First-principles data

SrTiO3 perovskite, I4cm structure, constrained to the CaRuO3 lattice in the (001) film plane / r2SCAN+rVV10 (remark: not checked against measurements) / oxygen character of the valence-band-edge states 0.97 / CBM Ti fraction 0.95
rutile-type TiO2 with 2 substitutional Al on the Ti sublattice and 1 vacancy on the O sublattice per 8-formula-unit cell, (101) epilayer commensurately strained on IrO2, most stable atomic arrangement identified, sp. gr. P1 / r2SCAN+rVV10 (remark: not checked against measurements) / oxygen character of the valence-band-edge states 0.98 / CBM Ti fraction 0.89 / CBM O fraction 0.09
rutile TiO2 with 1 Ti replaced by Ga and 1 by Ta in a supercell of 16 formula units, lowest arrangement found, stress-free, space group Fmmm / r2SCAN+rVV10 (remark: not checked against measurements) / oxygen character of the valence-band-edge states 0.98 / CBM Ti fraction 0.95
(100)-oriented TiO2/SnO2 superlattice in the rutile structure, sublayers of 5 and 1 cation planes, respectively, stress-free P2/m structure / r2SCAN+rVV10 (remark: not checked against measurements; the rutile cell can't hold a distortion that may lower it) / oxygen character of the valence-band-edge states 0.98 / CBM Ti fraction 0.92 / CBM O fraction 0.05
(110)-oriented rock-salt MgO/BeO superlattice, P21 phase, 4/2 stacking of cation planes, no applied stress / r2SCAN+rVV10 (remark: not checked against measurements) / oxygen character of the valence-band-edge states 0.97 / CBM O fraction 0.54 / CBM Mg fraction 0.36 / CBM Be fraction 0.10
perovskite SrTiO3:La,Al (6 La_Sr + 6 Al_Ti per 8 f.u.), one quasi-random cell, stress-free, space group Ama2 / r2SCAN+rVV10 (remark: not checked against measurements) / oxygen character of the valence-band-edge states 0.96 / CBM Ti fraction 0.83 / CBM O fraction 0.13
rutile-type TiO2 with 2 substitutional Nd on the Ti sublattice and 1 vacancy on the O sublattice per 16-formula-unit cell, lowest in energy of the arrangements tried, cell shape and volume relaxed, space group P1 / r2SCAN+rVV10 (remark: not checked against measurements; the rutile cell is partly reconstructed; the rutile cell can't hold a distortion that may lower it; 4f levels left out) / oxygen character of the valence-band-edge states 0.98 / CBM Ti fraction 0.94 / CBM O fraction 0.06
rutile TiO2 with 2 P for Ti and 2 N for O in 8 formula units, lowest arrangement found, stress-free, space group C2 / r2SCAN+rVV10 (remark: not checked against measurements; the rutile cell is partly reconstructed) / oxygen character of the valence-band-edge states 0.50 / nitrogen character of the valence-band-edge states 0.39 / titanium character of the valence-band-edge states 0.11 / CBM Ti fraction 0.91 / CBM O fraction 0.07
rock-salt MgO with 4 Ba for Mg in 16 formula units, one quasi-random cell, stress-free, space group P1 / r2SCAN+rVV10 (remark: not checked against measurements; the rock-salt cell is probably only metastable; the rock-salt cell is partly reconstructed) / oxygen character of the valence-band-edge states 0.90 / barium character of the valence-band-edge states 0.08 / CBM O fraction 0.46 / CBM Mg fraction 0.35 / CBM Ba fraction 0.19
perovskite SrTiO3 with 1 La for Sr and 1 Al for Ti in 4 formula units, lowest arrangement found, (001) film clamped to the lattice of LaNiO3, space group P2 / r2SCAN+rVV10 (remark: not checked against measurements; for one orientation of the dopants) / oxygen character of the valence-band-edge states 0.97 / CBM Ti fraction 0.96
Al/Cl co-substituted anatase TiO2 with 2 Al on the Ti sublattice and 2 Cl on the O sublattice per 8 f.u., most stable configuration found, cell and ions fully relaxed, P-1 symmetry / r2SCAN+rVV10 (remark: not checked against measurements) / oxygen character of the valence-band-edge states 0.67 / chlorine character of the valence-band-edge states 0.30 / CBM Ti fraction 0.97
rutile-type TiO2 with 1 substitutional Zn on the Ti sublattice and 1 vacancy on the O sublattice per 12-formula-unit cell, configuration: lowest-energy found, stress: none, space group: Pm / r2SCAN+rVV10 (remark: not checked against measurements) / oxygen character of the valence-band-edge states 0.97 / CBM Ti fraction 0.95 / CBM O fraction 0.05
Zr-doped rutile TiO2 (1 Zr replacing Ti in 8 formula units), film of Cm symmetry, (110) orientation, epitaxially clamped to MoO2 / r2SCAN+rVV10 (remark: not checked against measurements; for one orientation of the dopants) / oxygen character of the valence-band-edge states 0.93 / titanium character of the valence-band-edge states 0.06 / CBM Ti fraction 0.86 / CBM O fraction 0.08 / CBM Zr fraction 0.05
TiO2 in its rutile form, biaxially strained (100) film, ε = 0%, space group P42/mnm / r2SCAN+rVV10 (remark: not checked against measurements) / oxygen character of the valence-band-edge states 0.97 / CBM Ti fraction 0.96
rocksalt MgO with 2 Mg replaced by Be in a supercell of 16 formula units, (111) epilayer at +2% biaxial strain, single SQS cell of P1 symmetry / r2SCAN+rVV10 (remark: not checked against measurements) / oxygen character of the valence-band-edge states 0.97 / CBM O fraction 0.50 / CBM Mg fraction 0.40 / CBM Be fraction 0.09
rutile TiO2 with 1 Ti replaced by Al and 1 interstitial hydrogen in a supercell of 8 formula units, most stable candidate in the search, +2% biaxially strained (001) layer with P1 symmetry / r2SCAN+rVV10 (remark: not checked against measurements) / oxygen character of the valence-band-edge states 0.95 / titanium character of the valence-band-edge states 0.05 / CBM Ti fraction 0.92 / CBM O fraction 0.07
Ca3Ti2O7 (Ruddlesden-Popper), (001) film at +2% biaxial strain, space group Cmc21 / r2SCAN+rVV10 (remark: not checked against measurements) / oxygen character of the valence-band-edge states 0.96 / CBM Ti fraction 0.90 / CBM O fraction 0.07
rutile-type TiO2 with 2 substitutional La on the Ti sublattice and 1 vacancy on the O sublattice per 8-formula-unit cell, most stable candidate in the search, 0% biaxially strained (110) layer with P1 symmetry / r2SCAN+rVV10 (remark: not checked against measurements; the rutile cell is partly reconstructed; for one orientation of the dopants) / oxygen character of the valence-band-edge states 0.96 / CBM Ti fraction 0.89 / CBM O fraction 0.10
Sr3Ti2O7 (Ruddlesden-Popper), (001) film clamped to the lattice of SrVO3, space group Ccce / r2SCAN+rVV10 (remark: not checked against measurements) / oxygen character of the valence-band-edge states 0.98 / CBM Ti fraction 0.94
rutile-type TiO2 with 2 substitutional Sc on the Ti sublattice and 1 vacancy on the O sublattice per 8-formula-unit cell, (101) epilayer commensurately strained on SnO2, most stable atomic arrangement identified, sp. gr. P1 / r2SCAN+rVV10 (remark: not checked against measurements) / oxygen character of the valence-band-edge states 0.98 / CBM Ti fraction 0.89 / CBM O fraction 0.09
anatase TiO2 with 6 Ge for Ti in 8 formula units, one quasi-random cell, stress-free, space group C2/m / r2SCAN+rVV10 (remark: not checked against measurements) / oxygen character of the valence-band-edge states 0.98 / CBM Ti fraction 0.74 / CBM O fraction 0.16 / CBM Ge fraction 0.11
TiO2 in its rutile form, (001) epilayer at 25% of the pseudomorphic strain on WO2, SG I-4 / r2SCAN+rVV10 (remark: not checked against measurements; its symmetry isn't settled) / oxygen character of the valence-band-edge states 0.95 / titanium character of the valence-band-edge states 0.05 / CBM Ti fraction 0.96
perovskite SrTiO3, (001) film clamped to the lattice of SrIrO3, space group Ima2 / r2SCAN+rVV10 (remark: not checked against measurements) / oxygen character of the valence-band-edge states 0.98 / CBM Ti fraction 0.93
anatase-phase TiO2 in which 1 Mg and 2 Ta replace Ti atoms in a cell of 16 formula units, most stable configuration found, cell and ions fully relaxed, P-4m2 symmetry / r2SCAN+rVV10 (remark: not checked against measurements) / oxygen character of the valence-band-edge states 0.96 / CBM Ti fraction 0.97
Zr-alloyed BaTiO3 perovskite with 5 Zr on the Ti sublattice per 8 formula units, one quasi-random cell, stress-free, space group Amm2 / r2SCAN+rVV10 (remark: not checked against measurements; functionals give different space groups) / oxygen character of the valence-band-edge states 0.99 / CBM Ti fraction 0.78 / CBM O fraction 0.10 / CBM Zr fraction 0.10
rutile-phase TiO2 in which, per 16 formula units, Ta occupies 4 of the Ti sites and 1 Ti site is left empty, lowest in energy of the arrangements tried, cell shape and volume relaxed, space group F222 / r2SCAN+rVV10 (remark: not checked against measurements; the rutile cell can't hold a distortion that may lower it) / oxygen character of the valence-band-edge states 0.98 / CBM Ti fraction 0.88 / CBM Ta fraction 0.07 / CBM O fraction 0.06
perovskite SrTiO3 with 1 La for Sr and 1 Li for Sr in 8 formula units, lowest arrangement found, stress-free, space group Amm2 / r2SCAN+rVV10 (remark: not checked against measurements) / oxygen character of the valence-band-edge states 0.98 / CBM Ti fraction 0.94
anatase TiO2 with 2 Al for Ti and 1 Mo for Ti in 8 formula units, lowest arrangement found, stress-free, space group Cm / r2SCAN+rVV10 (remark: not checked against measurements) / oxygen character of the valence-band-edge states 0.96 / CBM Mo fraction 0.47 / CBM Ti fraction 0.39 / CBM O fraction 0.14
perovskite BaTiO3, stress-free, space group R3m / r2SCAN+rVV10 (remark: not checked against measurements) / oxygen character of the valence-band-edge states 0.99 / CBM Ti fraction 0.89 / CBM O fraction 0.09
anatase-type TiO2 containing 1 interstitial H and 1 Ti-site Sc for every 16 formula units, configuration: lowest-energy found, stress: none, space group: Pm / r2SCAN+rVV10 (remark: not checked against measurements) / oxygen character of the valence-band-edge states 0.97 / CBM Ti fraction 0.97
perovskite SrTiO3:In,F (1 In_Ti + 1 F_O per 8 f.u.), lowest in energy of the arrangements tried, cell shape and volume relaxed, space group P1 / r2SCAN+rVV10 (remark: not checked against measurements) / oxygen character of the valence-band-edge states 0.97 / CBM Ti fraction 0.92 / CBM O fraction 0.05
rutile TiO2 with 2 Ti replaced by In and 1 by Mo in a supercell of 8 formula units, most stable configuration found, fully relaxed cell, orthorhombic Imm2 / r2SCAN+rVV10 (remark: not checked against measurements) / oxygen character of the valence-band-edge states 0.98 / CBM Mo fraction 0.42 / CBM Ti fraction 0.40 / CBM O fraction 0.18